Calculated properties

We ran r2SCAN with spin-orbit coupling on Ca3Mg3TlIn2Si3SbAs2 (P31m) and found that its signed inversion gap at the r2SCAN level (positive if normal, negative if inverted) is 0.36 eV.